KCdSbCl6 (space group P312, no. 149) was studied in SCAN (remark: doubtful: it includes the strain energy of another functional's geometry), where its ΔHf equals -1.41 eV per atom.

Within r2SCAN, TaV2Mn (space group Immm) is found to have a ΔHf of -0.07 eV per atom.

Within r²SCAN+rVV10, antiperovskite Mn3CuN (space group Pm-3m) (remark: not the ground state) is found to have a ΔHf of -0.38 eV per atom.

YNi2Ga (space group P6_3/mmc, no. 194) was studied in r2SCAN, where its ΔHf equals -0.56 eV per atom.

Within MS1, Ni5Li (space group P4/mmm, no. 123) is found to have a ΔHf of 0.04 eV per atom.

Within r2SCAN, RhPdNi2Ge2 (space group P4mm, no. 99) is found to have a ΔHf of -0.44 eV per atom.

NbZn2Ag (space group P4/mmm) was studied in WC, where its ΔHf equals -0.08 eV per atom.

Within PBEsol, Nd3InN (space group Pm-3m) is found to have a ΔHf of -0.89 eV per atom.

Within PBEsol, Zr2InAs (space group R3m, no. 160) is found to have a ΔHf of -0.70 eV per atom.

Sr4H5F3 (space group P-43m, no. 215) was studied in PBEsol, where its ΔHf equals -1.83 eV per atom.

Within rVV10, Bi2Te3 (space group C2/m) is found to have a ΔHf of -0.16 eV per atom. In the lab, Bi2Te3 (R-3m) shows a formation enthalpy of -77.4 kJ/mol (298 K).

Within r²SCAN+D3(BJ), Sc2Cl2IBr3 (space group P1, no. 1) is found to have a ΔHf of -2.20 eV per atom.

Within MS-PBEl, NbTiAl (space group Imma, no. 74) (remark: doubtful: it includes the strain energy of another functional's geometry) is found to have a ΔHf of -0.14 eV per atom.

Within rSCAN, ScInAl2N4 (space group P-4m2) (remark: doubtful: it includes the strain energy of another functional's geometry) is found to have a ΔHf of -1.21 eV per atom.

ZrAuIn2 (space group P4/mmm, no. 123) was studied in SCAN, where its ΔHf equals -0.53 eV per atom.

Within PBEsol, W3Rh2Pt (space group P4/mmm, no. 123) is found to have a ΔHf of -0.21 eV per atom.